Simulation summary

r2SCAN meta-GGA gives the (110) surface of Sr3MgIn2 (P4/mmm) (11.5 Å film) a work function of 2.82 eV.
r2SCAN meta-GGA predicts that the (100) surface of LaRhNiSnSb (P4/nmm) (8.8 Å film) has a work function of 3.98 eV.
DFT-LDA predicts that the (100) surface of Mg5Ga4Al4 (I4/m) (7.7 Å film) has a work function of 3.99 eV.
vdW-DF predicts that the (100) surface of MoIr4Cu3Al4 (C2) (8.1 Å film) has a work function of 4.47 eV.
DFT-LDA gives a thin film exposing the (010) face of SnNi2Sb (about 10 Å thick (on the ordered crystal's own axes), with Ge for the outermost Sn) a work function of 4.61 eV.
GGA-PBEsol predicts that a (110)-oriented surface of tetragonal AuLaBa2 (P4mm) (5.5 Å film) has a work function of 2.41 eV.
HSE12s gives a (10-10)-oriented surface of trigonal Cu2Pt (P-3m1) (6.9 Å film) a work function of 4.86 eV.
r2SCAN meta-GGA predicts that the (11-20) surface of V2GaC (R3m) (7.2 Å film) has a work function of 3.66 eV.
HISS gives a (110)-oriented surface of tetragonal Zn5Pd4Hf (P4/mmm) (4.4 Å film) a work function of 4.42 eV.
DFT-LDA gives a (101) film of Ti5Sb3 (about 7 Å thick, with Zr for the outermost Ti) a work function of 3.57 eV.
TM gives an antimony-on-titanium substitution in a sheet of ordered Hf0.25Zr0.25Ti0.5S2 (1 in 6) (remark: doubtful) a work function of 5.97 eV.
HISS gives a (11-20) film of HfAgZn (about 9 Å thick) a work function of 4.55 eV.